Q: What does transition-state theory on HSE06-D3(BJ)//r²SCAN+rVV10 give for H2 adsorbed on amorphous Si3N4 with 4.3 NH2 and 4.3 NH per nm², carrying the product of RuO4 → RuO4* (with new covalent bonds) (1.16 nm² cell, gas at 10 Pa) (remark: not checked against measurements; one patch of a glass that a learned potential made; the precursor's own reaction is doubtful; the slab has a lower form)?
A: The log₁₀ of the equilibrium fractional surface coverage of the undissociated molecule at 250 °C, reactions excluded is -7.6.